formula; space group; case; functional; remark; result
Ir atom inserted into amorphous SiO2; -; total charge +1, E_F halfway between the band edges, sample mean over cells with the metal at each cell's lowest-energy site; DD-PBE0 on r2SCAN geometries; "not checked against measurements; a learned potential made the glass"; insertion energy relative to an isolated Ir atom -1.45 eV
amorphous In-Ga-O with In:Ga = 2:1; -; "O atom (bonded to 4 In; 3.05 Å from the defect) at interstitial H (charge -1; as a hydroxyl; nearest metals Ga at 2.4 Å, In at 2.7 Å, In at 2.8 Å, In at 2.8 Å and In at 3.2 Å)"; DFT-r2SCAN; "such values missed their lab check; a learned potential made the glass; it may ionize in a larger cell; metals trap two of the electrons, and in HSE06 such forms are almost never as stable as charge +1"; "¹⁷O QCC (C_Q) 2.91 MHz; EFG asymmetry parameter η 0.60"
gas-phase dissociative electron attachment e⁻ + InH2(NEtMe) → InH(NEtMe)⁻ + H; -; -; ωB97M-V//ωB97X-D3(BJ); not checked against measurements; thermodynamic threshold energy at 0 K 1.42 eV
OH⁺ + RuCl2 + 2e⁻ fragmentation channel of gas-phase RuCl2(OH) under electron impact; -; -; r2SCAN-D4//ωB97X-D3(BJ); "not checked against measurements; a ground state's spin is unsure"; thermodynamic threshold energy at 0 K 15.76 eV
the reaction H2O* → OH* + H* on Rh(211); -; -; r2SCAN+rVV10//rev-vdW-DF2; "not checked against measurements; the slab's lower magnetic state isn't used"; surface reaction energy ΔE, each adsorbate in its own cell -0.58 eV
P42/nmc-phase ZrO2 whose cation sites are 3.12% Be and whose O sites are 1.56% vacant, the vacancies compensating the dopant; -; relaxed lattice parameters and positions (zero stress), one Zr31BeO63 SQS, no configurational averaging; HSE06 on r2SCAN+rVV10 geometries; not checked against measurements; "highest occupied level relative to that of the polar Pca2_1 phase, aligned at the anions -0.09 eV; lowest unoccupied level relative to that of the polar Pca21 phase, aligned at the anions 0.40 eV"
bare (010) face of beta-Ga2O3; -; "surface Ga atom (bonded to 3 O, and to O of the adsorbate; 0.1 Å below the adsorbate-free surface's top heavy atom) beside reacted hexafluoroacetylacetone (enol) (split into C5HF6O2 (on Ga and O) and H (on O)), θ = 0.73 nm⁻²"; PBEsol ΔSCF on r2SCAN+rVV10 geometries; "its lab check passed, but had no case like this; the surface is metastable, as it has a lower form; its calibration, in a metal, may not carry over; other products may be lower"; Ga 2p3/2 XPS binding energy referred to the vacuum level of the surface before adsorption and calibrated to a single measured peak 1123.25 eV
free-standing wurtzite (P6_3mc) GaN(10-10) slab with 6 cation layers; -; (2×1) surface cell of 33 Å², 3 HF adsorbed per side; r2SCAN on r2SCAN+rVV10 geometries; not checked against measurements; "surface formation energy (mean of both faces, relative to the crystal and free HF at 0 K) -1.06 J/m^2; 0 K formation energy E_form relative to wurtzite bulk (P63mc) and HF(g) -181.6 meV per cation; E_ads per HF on the clean slab (negative if exothermic) -2.016 eV"
hexagonal indium nitride; -; oxygen in an interstitial position; r2SCAN with HSE06 band edges; "a charge may not be stable; a lower state may be missing; a further charge may be stable; this method missed its lab check"; most positive stable charge state 2 e
hydroxyl-terminated alpha-Al2O3 (0001) (15.3 bridging OH per nm²) at a HCl coverage of 4.4 per nm²; -; A = 1.37 nm² per surface cell; r2SCAN+rVV10; from a provisional projection; "mean ICOHP of the intact O–Al back bonds before modification, for surface O bonded to 1 H of the added atoms -5.18 eV; mean ICOHP of the intact O–Al back bonds after modification, for surface O bonded to 1 added H -3.94 eV"
Hf on Ga's site with added H near the interface of amorphous Al2O3 on amorphous InGa3Zn2O8; -; 2.2 Å into the amorphous InGa3Zn2O8 from interface 1; DFT-r2SCAN; "one site in one model; not checked against measurements"; "H binding energy relative to interstitial H 5.5 Å into a-InGa3Zn2O8, positive if bound, E_F at the VBM of a-InGa3Zn2O8 -0.12 eV; hydrogen binding energy with respect to interstitial H 5.5 Å into amorphous InGa3Zn2O8 (positive = bound), Fermi level in the middle of the amorphous InGa3Zn2O8 band gap -0.12 eV; binding energy (positive if bound) relative to interstitial H 5.5 Å into the amorphous InGa3Zn2O8, Fermi level at the CBM of amorphous InGa3Zn2O8 -0.12 eV"
uncovered (111) face of CoSi2 with a terminal silicon–cobalt–silicon trilayer; -; "surface Si atom (bonded to H, 3 Co and 3 Si, and to Si of the adsorbate; 0.1 Å below the adsorbate-free surface's top heavy atom) beside reacted SiH2Cl2 (split into ClH2Si (on Co and Si) and Cl (on Co and Si)), θ = 0.91 nm⁻²"; PBEsol ΔSCF on r2SCAN+rVV10 geometries; "its lab check passed, but had no case like this; other products may be lower"; "E_B(Si 2p3/2) (E_F = 0, calibrated to one experimental line) 99.59 eV; Si 2p3/2 CLS relative to the substrate component 0.01 eV"
RhTaP; Pnma, orthorhombic; crystal structure from r2SCAN, cell edges b, a, c in order of increasing length; DFT-r2SCAN; -; "Sharvin conductance per unit area through the (001) plane 0.493 ×10¹⁵ S/m²; Sharvin conductance per unit area through the (100) plane 0.471 ×10¹⁵ S/m²; Sharvin conductance per unit area through the (010) plane 0.483 ×10¹⁵ S/m²; Sharvin conductance per unit area through the (110) plane 0.472 ×10¹⁵ S/m²; Sharvin conductance per unit area through the (101) plane 0.473 ×10¹⁵ S/m²; Sharvin conductance per unit area through the (011) plane 0.489 ×10¹⁵ S/m²"
amorphous 1:3:2 indium-gallium-zinc oxide; -; "Zn atom (bonded to 5 O; 3.24 Å from the defect) at an O vacancy (charge 0; the missing O was bonded to 1 In, 1 Ga and 1 Zn; nearest metals Zn at 1.5 Å, Ga at 1.6 Å, In at 2.5 Å, Ga at 3.1 Å and Ga at 3.1 Å)"; HSE06 on r2SCAN geometries; "such values missed their lab check; a learned potential made the glass; the sign means little, as η is near 1"; C_Q(⁶⁷Zn) -20.2 MHz
Si(100)-(2×1), with one F on each dimer atom; -; "etch step (*Si)2GeF2 → the surface without it + GeF2(g) (GeF2 leaving; once the site has reacted with 1 F2; Ge in place of the reacting Si atom), 1.18 nm² cell"; transition-state theory on HSE06-D3(BJ)//r2SCAN+rVV10; "r2SCAN+rVV10 missed its lab check on barriers; the products lie above the transition state"; "log10 of the barrier-crossing rate constant in s⁻¹ at 25 °C -21.1; log10 of the barrier-crossing rate constant in s⁻¹ at 250 °C -6.0; log10 of the barrier-crossing rate constant in s⁻¹ at 600 °C 2.1"
wurtzite GaN with B on 16.7% of the cation sites; -; (0001) film at +3% biaxial strain, one quasi-random Ga40B8N48 cell; r2SCAN+rVV10; -; "average Bader charge per Ga atom 1.65 e; average Bader charge per B atom 2.21 e; average Bader charge per N atom -1.75 e"
unsupported (110) nanosheet comprising 8 cationic layers of m-ZrO2 (P21/c); -; clean slab with optimized in-plane lattice vectors, areas as cleaved; r2SCAN+rVV10; "the same calculation in HSE06 missed its lab check; the k-mesh can miss a band edge"; ionization energy from the bulk VBM averaged over both surfaces 6.16 eV
COH* → OH* + C* on Al-terminated θ-CuAl2(001); -; -; harmonic transition-state theory on r2SCAN+rVV10//rev-vdW-DF2; the same calculation in rev-vdW-DF2 missed its lab check on barriers; "log₁₀ of the forward rate constant k_f (s⁻¹) at 200 °C 9.2; log₁₀ of the forward rate constant k_f (s⁻¹) at 300 °C 9.7; log₁₀ of the forward rate constant k_f (s⁻¹) at 400 °C 10.2; log10 k_b (s⁻¹ per site, unit coverages) at 300 °C -5.9"
rock salt AlN with Ca on 12.5% of the cation sites and Si on 12.5% of the cation sites; -; stress-free, one quasi-random Al36Ca6Si6N48 cell; DFT (LDA); not checked against measurements; unit-cell edge length a 4.109 Å
the MnP-type PtSi(010) / 3 O atoms per nm² / MnP-type PtSi(010) junction; -; listed from the bottom up, close-packed rows parallel; PBEsol+SOC + Landauer transport; "the same calculation in r2SCAN missed its lab check on sharp joins of pure metals; an idealized interface; a lower structure may exist"; "area-normalized resistance 2.40 fΩ m²; average reflection probability R 49.1 %; area-normalized Landauer conductance 0.2045 ×10¹⁵ S/m²"
amorphous In-Zn oxide (In:Zn = 1:3); -; "O atom (bonded to 1 In and 3 Zn; 3.28 Å from the defect) at an O vacancy holding two H (charge 0; as two H on metals; the missing O was bonded to 1 In and 3 Zn; nearest metals Zn at 2.1 Å, Zn at 2.1 Å, Zn at 2.3 Å, In at 2.3 Å and Zn at 3.2 Å)"; DFT-r2SCAN; "not checked against measurements; a learned potential made the glass; with the core hole its sign may differ"; "O 1s binding energy shift in the initial-state approximation, relative to the O mean in the pristine film 0.22 eV; initial-state oxygen 1s core-electron binding energy minus that of the same atom without the defect 0.07 eV"
subsurface interstitial S under the Ni/Si-terminated NiSi(111) surface; -; axes b < a < c, 1.3 S atoms/nm², most stable site up to 2.15 Å deep; rev-vdW-DF2; "this method missed its lab check on pure metals; a whole plane shifted sideways, so it may depend on the slab's size; metastable, as a structure with a displaced host atom lies over 1 eV lower"; "absorption energy (μ_S = E(H2S) − E(H2), gas-phase references, exothermic negative) 2.87 eV; E_rel with respect to S_ads 4.24 eV"
W-terminated WC-type WC(0001) / hcp Ru(0001) junction; -; listed bottom to top, common cell with 13:16 surface unit cells, peak strain 1.5%, successive crystals' close-packed directions rotated 14°; DFT-PBEsol; "the same calculation in r2SCAN missed its lab check; an idealized interface"; work of adhesion (WoA) at the bottom WC/top Ru interface 5.35 J/m^2
Mo(CO)3 adsorbed on Mo(110) already carrying 11.4 O adatoms per square nanometre; -; lateral cell area: 1.75 nm²; RPBE//rev-vdW-DF2; "the same calculation in rev-vdW-DF2 missed its lab check on clean surfaces; the layer rearranges into a higher form than its reference, and a lower one may exist; the layer has a lower arrangement that the search missed"; formation energy ΔE_f with respect to solid molybdenum and gaseous CH4, H2O and H2 6.64 eV
amorphous Si3N4 surface with 4.3 NH2 nm⁻² and 4.3 NH nm⁻²; -; "reaction N-H* + Mo(NtBu)2(NMe2)2 → N-Mo(NtBu)2(NMe2)* + HNMe2 (Mo(NtBu)2(NMe2)2 = bis(tert-butylimido)bis(dimethylamido)molybdenum) at a full inhibitor layer of acetic acid (bound by AcOH + NH2* → C2H3O2* + NH3; 4.3 per nm²), slab cell with a surface area of 1.16 nm²"; HSE06-D3(BJ)//r2SCAN+rVV10; "not checked against measurements; its edge-sharing tetrahedra may be unusually reactive; one patch of a glass that a learned potential made; the slab has a lower form"; "reaction energy to the adsorbed products, relative to the separated reactants 1.16 eV; reaction energy from the separated reactants to the separated products 0.28 eV"
HCOOH adsorbed on Si0.5Ge0.5(100)-(2×1), with one H on each dimer atom; -; coverage 0.82 per nm², intact; r2SCAN+rVV10; "one random arrangement of the alloy; at best metastable, as a reacted form is lower in r2SCAN+rVV10"; "surface deformation energy 0.01 eV; E_def(adsorbate) 0.01 eV; interaction energy of the deformed adsorbate and surface -0.35 eV; nonlocal dispersion contribution to the adsorption energy -0.17 eV; adsorption-induced change in zero-point energy 0.02 eV; maximum harmonic frequency of the adsorbate 3509 cm⁻¹"
P-3m1 Pt2Al3(01-12) with a flat, clean surface; -; cell cross-section parallel to the surface: 151 Å²; DFT-r2SCAN; not checked against measurements; "fraction of reflected electrons with conserved in-plane wavevector 1; interband reflection fraction for electrons 0.44"
transition state of the gas-phase reaction Si(CH3)2(N(CH3)2)2 + Si(OH)(CH3)(OSiH3)2 → Si(CH3)(OSiH3)2(OSi(CH3)2(N(CH3)2)) + HN(CH3)2; -; "singlet path; second reactant: a molecular model of a silanol beside a methyl; surface modeled: a low-k organosilicate"; ωB97X-D3(BJ); -; "modulus of the imaginary frequency ω‡ 96 cm⁻¹; sum of Hirshfeld atomic charges Σq over the fragment from reactant 1 0.37 e"
InGaZnO4; P2/m; N on O's site next to N on O's site, Ga and Zn ordered in rows, charge +3, spin 1/2, on the O site with 2 Ga and 2 Zn at a mean 1.99 Å and the O site with 1 Ga and 3 In at a mean 2.15 Å, about Cs symmetry, nucleus: Ga with 3 O at 1.80 to 1.83 Å and 1 N at 1.98 Å, 2.47 Å from the atom with the most spin; DD-PBE0 on HSE06 geometries; -; atomic spin population (Voronoi partitioning) 0.050 electrons
gas-phase dissociative ionization e⁻ + C5F10O → i-C3F7⁺ + CF3CO + 2 e⁻; -; parent molecule: perfluoro(3-methyl-2-butanone); PBE0-D3(BJ)//ωB97X-D3(BJ); -; thermodynamic threshold energy at 0 K 13.13 eV
gas-phase DEA reaction MoCl5(SH) + e⁻ → MoCl4(SH)⁻ + Cl; -; -; PBE0-D3(BJ)//ωB97X-D3(BJ); not checked against measurements; thermodynamic threshold energy at 0 K -2.78 eV
pristine Ru(10-10); -; reaction MoO2Cl2 → MoOCl2* + O*, slab cell with a surface area of 0.92 nm²; r2SCAN+rVV10; "this method missed its lab check on barriers; a higher saddle may lie on the way; r2SCAN+rVV10's magnetism here may be an artefact"; "reaction barrier from the adsorbed state 0.66 eV; ΔE_TS (vs. separated reactants) -4.12 eV"